Computed values

1. a-InGaZnO4, Zn atom (bonded to 4 O at 1.92 to 2.02 Å), defect-free, quenched sample 8: LAK on r2SCAN geometries (remark: such values missed their lab check; a learned potential made the glass) ⁶⁷Zn NQCC (C_Q) 19.2 MHz